Computed values

ilmenite-type TiCdO3
functional: LDA
remark: doubtful: it includes the strain energy of another functional's geometry
structural energy difference relative to the Imma form: -36.02 meV atom⁻¹